Calculated properties

ordered Sn₀.₁₂₅Ge₀.₆₂₅Si₀.₂₅ (P3m1, No. 156), P3m1 order with 40% unlike pairs; DFT (r2SCAN); calculated band gap: 0.00 eV
ordered Sn₀.₇₅Si₀.₂₅O₂ (P2/m, No. 10); GW (G0W0 from PBE); calculated band gap: 3.17 eV
ordered W₀.₅Mo₀.₅S₂, ultrathin sheet; WC; calculated band gap: 1.82 eV
HfSi7C8 (Pm); GFN1-xTB (tight binding); calculated band gap: 1.49 eV